Simulation summary

crystal & symmetry & case & functional & remark & resonant phonon-scattering frequency [THz] \\
\hline
diamond cubic Si & Fd-3m & interstitial N, charge +1 & r²SCAN + T-matrix & not checked against measurements; rough, as an atom is too loosely held to be harmonic & 2.1 \\
4H-SiC & - & Ag_Si, 4H, Si(h) site, neutral charge state, 3 unpaired electrons & PBEsol (partly with r²SCAN force constants) + T-matrix & not checked against measurements; leaves out scattering by the defect's spin or reorientation; from a small supercell, whose images affect the defect strongly & 3.6 \\